According to DFT (LDA), Sr4AlGa3Si4H4 (P3m1) (remark: doubtful: it includes the strain energy of another functional's geometry) has a ΔH_mix relative to SrAlSiH (P3m1) and SrGaSiH (P3m1) of 1.483 meV atom⁻¹.